DFT results

According to r2SCAN, Ir1 La1 O5 Y1 (Pmmn) has a calculated density of 7.11 g cm⁻³, a ΔE vs. competing phases of 122 meV per atom, an atomisation energy per atom of 6.30 eV atom⁻¹ and a density of states at the Fermi energy of 0.23 per eV per atom.
According to r2SCAN, a Be3 Cu1 Ti2(10-11) slab (P63/mmc) has an E_vac − E_F of 4.09 eV.
At the r2SCAN+rVV10 level, Ga2SnO3 (P-1) shows a formation energy per atom of -1.74 eV atom⁻¹.
At the r2SCAN level, As3 Sc3 Sr1 (P4/mmm) (remark: the magnetic order is undecided) shows a max. atomic moment of 0.06 μ_B, a saturation magnetisation μ_0M_s of 0.04 T and an absolute value of the spin polarization at E_F of 32 %.
At the r2SCAN+rVV10 level, Mg3 Se5 Ti1 (P-4m2) shows a volume per atom of 24.5 Å3/atom.
According to r2SCAN, O5 Ta1 Y2 (C2/m) has a theoretical bandgap of 1.22 eV.
According to diffusion Monte Carlo on cohesion (with LDA's fixed nodes, against r2SCAN), SiPN3 (Cc) has a cohesive energy correction ΔE_coh from diffusion quantum Monte Carlo of 0.04 eV atom⁻¹.
According to r2SCAN, Dy1 Hf1 Yb1 (Pmmn) has a calculated density of 9.93 g cm⁻³ and a density of states at the Fermi energy of 1.13 per eV per atom.
According to r2SCAN+rVV10, Mn1 N4 Sn2 Zn1 (I-4) has a calculated density of 6.26 g cm⁻³, a ΔE vs. competing phases of 80 meV per atom and an atomisation energy per atom of 4.06 eV atom⁻¹.
According to HSE06, AgCuFe2Se4 (I-4) has a theoretical direct band gap of 1.47 eV and a theoretical band gap including spin-orbit coupling of 1.38 eV.
According to r2SCAN, monoclinic Gd2O3 (C2/m) has a max. atomic moment of 6.85 μ_B, a saturation magnetisation μ_0M_s of 0.00 T and an energy of the lowest non-ferromagnetic order relative to the ferromagnetic state of -4.9 meV per magnetic atom.
At the HSE06 level, O1 V1 (P63/mmc) shows a calculated density of 5.57 g cm⁻³. In the lab, O1 V1 (cubic, defect NaCl type, Fm-3m) shows a density of 5.76 g/cm³.